With vdW-DF-C09, we obtain for Cd_Ti in intermetallic TiAl2 [C2/m] (1 of 18 replaced) (remark: doubtful: it includes the strain energy of another functional's geometry) a substitution energy of 2.2 eV.
Calculations on Mn_Ti in calcite-type titanium borate (1 of 8 replaced) with DFT (r2SCAN) (remark: doubtful: the cells may differ in a second way, such as a distortion that only some of them made, so their differences needn't come from the stated change) yield a substitution energy of 0.8 eV.